Calculated properties

With LAK on r2SCAN geometries, we obtain for an O atom (bonded to 3 In and 1 Ga; 3.89 Å from the defect) at an O vacancy holding one H (charge +1; as H on metal; the missing O was bonded to 2 In and 1 Ga; nearest metals In at 1.9 Å, Ga at 2.0 Å, In at 2.5 Å, In at 3.4 Å and In at 3.4 Å) in amorphous InGaO_x (In/Ga = 2/1) (remark: such values missed their lab check; a learned potential made the glass) a quadrupole coupling C_Q of ¹⁷O of -3.17 MHz.
With HSE06 on r2SCAN geometries, we obtain for an O atom (bonded to 3 Ga; 2.79 Å from the defect) at interstitial H (charge -1; as a hydroxyl; nearest metals Ga at 2.4 Å, Ga at 2.5 Å, Zn at 2.8 Å, Ga at 2.9 Å and Ga at 3.0 Å) in amorphous Ga-Zn oxide (Ga:Zn = 5:1) (remark: such values missed their lab check; a learned potential made the glass; metals trap two of the electrons; includes a lasting rearrangement of the glass) a quadrupole coupling C_Q of ¹⁷O of 5.56 MHz.
With r2SCAN meta-GGA, we obtain for an O atom (bonded to 1 Ga and 2 Zn; to 1 Ga and 3 Zn without the defect; 3.39 Å from the defect) at an O vacancy with one H 3.9 Å away (charge -1; as H on metal; the missing O was bonded to 1 Ga and 3 Zn; the metals nearest to the vacant site are Zn at 1.5 Å, Zn at 1.6 Å, Zn at 1.8 Å, Zn at 2.0 Å and Zn at 3.3 Å) in amorphous GaZnO_x (Ga/Zn = 1/2) (remark: such values missed their lab check; a learned potential made the glass; metals trap two of the electrons, and in HSE06 such forms are almost never as stable as charge +1) a quadrupole coupling C_Q of ¹⁷O of 4.88 MHz and a field-gradient asymmetry η of 0.17.
Calculations on an O atom (bonded to 2 In and 1 Ga; 3.21 Å from the defect) at interstitial H (charge +1; as a hydroxyl; nearest metals Ga at 2.5 Å, In at 2.6 Å, Ga at 2.6 Å, In at 2.6 Å and Ga at 2.7 Å) in amorphous In-Ga oxide (In:Ga = 1:5) with r2SCAN meta-GGA (remark: such values missed their lab check; a learned potential made the glass) yield a quadrupole coupling C_Q of ¹⁷O of 5.64 MHz and a field-gradient asymmetry η of 0.75.
With r2SCAN meta-GGA, we obtain for an O atom (bonded to 2 Ga and 1 Zn; 2.53 Å from the defect) at an O vacancy (charge 0; the missing O was bonded to 1 In and 2 Ga; nearest metals Ga at 1.5 Å, Ga at 1.8 Å, In at 2.9 Å, In at 2.9 Å and Zn at 3.2 Å) in a-InGaZnO (In:Ga:Zn = 1:2:1) (remark: such values missed their lab check; a learned potential made the glass) a quadrupole coupling C_Q of ¹⁷O of 5.40 MHz and a field-gradient asymmetry η of 0.59.
With HSE06 on r2SCAN geometries, we obtain for an O atom (bonded to 3 In and 1 Ga; 3.88 Å from the defect) at an O vacancy with one H 4.1 Å away (charge -1; as H on metal; the missing O was bonded to 3 In and 1 Ga; the metals nearest to the vacant site are In at 1.6 Å, In at 1.7 Å, In at 2.5 Å, In at 3.3 Å and In at 3.4 Å) in a-InGaZnO (In:Ga:Zn = 4:1:1) (remark: such values missed their lab check; a learned potential made the glass; it may ionize in a larger cell; metals trap two of the electrons, and in HSE06 such forms are almost never as stable as charge +1) a quadrupole coupling C_Q of ¹⁷O of 4.61 MHz.
Calculations on an O atom (bonded to 1 In and 2 Ga at 1.83 to 2.13 Å) (the higher in coupling of 2 such) in a-InGaZnO (In:Ga:Zn = 2:3:1) (defect-free, quenched sample 7) with r2SCAN meta-GGA (remark: such values missed their lab check; a learned potential made the glass) yield a quadrupole coupling C_Q of ¹⁷O of 5.53 MHz and a field-gradient asymmetry η of 0.74.
Calculations on an O atom (bonded to 2 Ga and 1 Zn; to 1 In, 2 Ga and 1 Zn without the defect; 3.49 Å from the defect) at an O vacancy (charge +2; the missing O was bonded to 3 In and 1 Ga; nearest metals In at 2.2 Å, In at 2.3 Å, In at 2.5 Å, Ga at 2.6 Å and Ga at 3.1 Å) in amorphous In-Ga-Zn oxide (In:Ga:Zn = 2:1:3) with r2SCAN meta-GGA (remark: such values missed their lab check; a learned potential made the glass) yield a quadrupole coupling C_Q of ¹⁷O of -3.93 MHz and a field-gradient asymmetry η of 0.81.
With r2SCAN meta-GGA, we obtain for an O atom (bonded to 3 In; 2.37 Å from the defect) at an O vacancy (charge +2; the missing O was bonded to 1 In, 1 Ga and 1 Zn; nearest metals In at 2.1 Å, Ga at 2.1 Å, Zn at 2.4 Å, In at 3.2 Å and Ga at 3.3 Å) in a-InGaZnO (In:Ga:Zn = 3:1:1) (remark: such values missed their lab check; a learned potential made the glass) a quadrupole coupling C_Q of ¹⁷O of 4.95 MHz and a field-gradient asymmetry η of 0.20.
Calculations on an O atom (bonded to 3 In at 2.03 to 2.07 Å) in amorphous In2O3 (defect-free, quenched sample 6) with r2SCAN meta-GGA (remark: such values missed their lab check; a learned potential made the glass) yield a quadrupole coupling C_Q of ¹⁷O of 5.44 MHz and a field-gradient asymmetry η of 0.36.
With LAK on r2SCAN geometries, we obtain for an O atom (bonded to 2 Ga and 2 Zn; 3.33 Å from the defect) at an O vacancy (charge 0; the missing O was bonded to 2 Ga and 2 Zn; nearest metals Zn at 1.5 Å, Ga at 1.5 Å, Zn at 2.3 Å, Ga at 2.3 Å and Ga at 3.5 Å) in amorphous In-Ga-Zn oxide (In:Ga:Zn = 1:3:2) (remark: such values missed their lab check; a learned potential made the glass) a quadrupole coupling C_Q of ¹⁷O of 2.19 MHz.
With LAK on r2SCAN geometries, we obtain for an O atom (bonded to 3 In; 3.63 Å from the defect) at interstitial H (charge -1; as a hydroxyl; nearest metals Ga at 2.5 Å, In at 2.7 Å, Ga at 3.1 Å, In at 3.2 Å and Ga at 3.2 Å) in amorphous In-Ga oxide (In:Ga = 1:2) (remark: such values missed their lab check; a learned potential made the glass; the structure isn't a minimum in HSE06; metals trap two of the electrons, and in HSE06 such forms are almost never as stable as charge +1; includes a lasting rearrangement of the glass) a quadrupole coupling C_Q of ¹⁷O of 4.15 MHz.
Calculations on an O atom (bonded to 3 In and 1 Ga; 3.14 Å from the defect) at an O vacancy with one H 2.5 Å away (charge -1; as H on metal; the missing O was bonded to 3 In; the metals nearest to the vacant site are In at 1.6 Å, In at 1.9 Å, In at 2.2 Å, Ga at 3.2 Å and In at 3.5 Å) in amorphous In-Ga oxide (In:Ga = 1:1) with r2SCAN meta-GGA (remark: such values missed their lab check; a learned potential made the glass; metals trap two of the electrons, and in HSE06 such forms are almost never as stable as charge +1) yield a quadrupole coupling C_Q of ¹⁷O of 3.23 MHz and a field-gradient asymmetry η of 0.52.
Calculations on an O atom (bonded to 3 In and 1 Zn; 3.70 Å from the defect) at an O vacancy (charge +2; the missing O was bonded to 2 In and 1 Zn; nearest metals Zn at 2.1 Å, In at 2.5 Å, In at 2.5 Å, Zn at 2.6 Å and In at 3.4 Å) in amorphous InZnO_x (In/Zn = 5/1) with LAK on r2SCAN geometries (remark: such values missed their lab check; a learned potential made the glass) yield a quadrupole coupling C_Q of ¹⁷O of 2.54 MHz.
With r2SCAN meta-GGA, we obtain for an O atom (bonded to 2 In and 1 Zn at 1.95 to 2.06 Å) in amorphous InZnO_x (In/Zn = 1/5) (defect-free, quenched sample 3) (remark: such values missed their lab check; a learned potential made the glass) a quadrupole coupling C_Q of ¹⁷O of 5.36 MHz and a field-gradient asymmetry η of 0.71.
With LAK on r2SCAN geometries, we obtain for an O atom (bonded to 3 In; 2.43 Å from the defect) at an O vacancy with one H 2.6 Å away (charge -1; as H on metal; the missing O was bonded to 3 In; the metals nearest to the vacant site are In at 1.6 Å, In at 2.2 Å, In at 2.5 Å, In at 2.8 Å and Ga at 3.0 Å) in amorphous InGaO_x (In/Ga = 3/1) (remark: such values missed their lab check; a learned potential made the glass; it may ionize in a larger cell; metals trap two of the electrons, and in HSE06 such forms are almost never as stable as charge +1) a quadrupole coupling C_Q of ¹⁷O of 5.49 MHz.
Calculations on an O atom (bonded to 3 In and 1 Zn; 2.98 Å from the defect) at interstitial H (charge -1; as H on metal; nearest metals Zn at 1.6 Å, In at 2.0 Å, In at 2.7 Å, Zn at 2.7 Å and Zn at 2.8 Å) in amorphous In-Zn oxide (In:Zn = 1:1) with HSE06 on r2SCAN geometries (remark: such values missed their lab check; a learned potential made the glass; usually not the lowest form at this charge; includes a lasting rearrangement of the glass) yield a quadrupole coupling C_Q of ¹⁷O of -2.33 MHz.
With HSE06 on r2SCAN geometries, we obtain for an O atom (bonded to 1 In, 1 Ga and 1 Zn; 3.68 Å from the defect) at interstitial H (charge +1; as a hydroxyl; nearest metals Zn at 2.5 Å, In at 2.7 Å, Zn at 2.7 Å, In at 2.8 Å and In at 3.5 Å) in a-InGaZnO (In:Ga:Zn = 2:1:2) (remark: such values missed their lab check; a learned potential made the glass; includes a lasting rearrangement of the glass) a quadrupole coupling C_Q of ¹⁷O of 4.81 MHz.
Calculations on an O atom (bonded to 2 Ga and 1 Zn; 2.95 Å from the defect) at an O vacancy holding one H (charge -1; as H on metal; the missing O was bonded to 3 Ga; nearest metals Ga at 1.6 Å, Ga at 1.7 Å, Ga at 2.2 Å, Zn at 3.3 Å and Ga at 3.5 Å) in amorphous Ga-Zn oxide (Ga:Zn = 2:1) with HSE06 on r2SCAN geometries (remark: such values missed their lab check; a learned potential made the glass; metals trap two of the electrons; the sign means little, as η is near 1) yield a quadrupole coupling C_Q of ¹⁷O of 5.76 MHz.
Calculations on an O atom (bonded to 1 In, 1 Ga and 1 Zn; 2.48 Å from the defect) at interstitial H (charge -1; as H on metal; nearest metals In at 1.8 Å, In at 2.2 Å, Zn at 2.4 Å, Ga at 3.1 Å and Ga at 3.3 Å) in am-InGaZnO4 with LAK on r2SCAN geometries (remark: such values missed their lab check; a learned potential made the glass; usually not the lowest form at this charge; includes a lasting rearrangement of the glass) yield a quadrupole coupling C_Q of ¹⁷O of 4.54 MHz.
Calculations on an O atom (bonded to 1 Ga and 2 Zn; 3.01 Å from the defect) at interstitial H (charge -1; as a hydroxyl; nearest metals Zn at 2.6 Å, In at 2.7 Å, Ga at 2.8 Å, In at 2.9 Å and In at 2.9 Å) in a-InGaZnO (In:Ga:Zn = 5:1:6) with LAK on r2SCAN geometries (remark: such values missed their lab check; a learned potential made the glass; it may ionize in a larger cell; metals trap two of the electrons, and in HSE06 such forms are almost never as stable as charge +1) yield a quadrupole coupling C_Q of ¹⁷O of 2.91 MHz.
With r2SCAN meta-GGA, we obtain for an O atom (bonded to 1 In and 3 Zn; 3.82 Å from the defect) at interstitial H (charge -1; as H on metal; nearest metals Zn at 1.8 Å, In at 2.0 Å, Zn at 2.8 Å, Zn at 3.0 Å and In at 3.0 Å) in amorphous InZnO_x (In/Zn = 1/2) (remark: such values missed their lab check; a learned potential made the glass; usually not the lowest form at this charge) a quadrupole coupling C_Q of ¹⁷O of 2.92 MHz and a field-gradient asymmetry η of 0.57.
With HSE06 on r2SCAN geometries, we obtain for an O atom (bonded to 1 In and 3 Zn; 3.97 Å from the defect) at interstitial H (charge -1; as a hydroxyl; nearest metals Zn at 2.5 Å, In at 2.5 Å, Zn at 2.6 Å, In at 2.7 Å and Zn at 2.7 Å) in amorphous InZnO_x (In/Zn = 1/3) (remark: such values missed their lab check; a learned potential made the glass; it may ionize in a larger cell; metals trap two of the electrons, and in HSE06 such forms are almost never as stable as charge +1) a quadrupole coupling C_Q of ¹⁷O of -2.65 MHz.
Calculations on an O atom (bonded to 3 In and 1 Zn; 2.62 Å from the defect) at an O vacancy holding two H (charge +2; as one H on metal and a hydroxyl; the missing O was bonded to 4 In; nearest metals In at 1.9 Å, In at 2.0 Å, In at 2.4 Å, In at 2.6 Å and In at 3.3 Å) in amorphous InZnO_x (In/Zn = 2/1) with r2SCAN meta-GGA (remark: such values missed their lab check; a learned potential made the glass; includes a lasting rearrangement of the glass) yield a quadrupole coupling C_Q of ¹⁷O of 5.02 MHz and a field-gradient asymmetry η of 0.28.